According to one-shot HSE06 on r²SCAN+rVV10 orbitals and geometries, a Pca2_1 ZrO2 (011) slab in vacuum (8 cation layers) (polar axis c, at -3% biaxial strain, bare, faces named by its polarization as cut) (remark: not checked against measurements) has an energy of the equally strained parent crystal relative to the unstrained bulk monoclinic (P21/c) phase of 129.2 meV per cation.
At the PBEsol on r²SCAN+rVV10 geometries level, the 5-cation-layer free-standing (111) slab of cubic P-43m HfO2 (at +3% biaxial strain, bare, held to its symmetry) (remark: not checked against measurements) shows an energy of the equally strained parent crystal relative to the unstrained bulk monoclinic (P21/c) phase of 203.2 meV per cation.
At the PBEsol on r²SCAN+rVV10 geometries level, a free-standing (112) slab of tetragonal (P42/nmc) Hf0.5Zr0.5O2 with 8 cation layers (indexed on a 3.6 × 3.6 × 5.2 Å cell, Hf and Zr in alternate planes, at +1.5% biaxial strain, bare) (remark: not checked against measurements) shows an energy of the equally strained parent crystal relative to the unstrained bulk monoclinic (P21/c) phase of 121.1 meV per cation.